Simulation summary

* NiCo3O7 (P-1): DFT-r2SCAN bulk elastic modulus 225 GPa
* Zr3Zn2AlN (Fd-3m), (211) facet: DFT-r2SCAN γ_surf 1.89 J/m2
* ScCr2Nb3O12 (P2/c): DFT-r2SCAN bulk elastic modulus 199 GPa
* CdIr2O4 (Fd-3m): DFT-r2SCAN E_form -0.79 eV per atom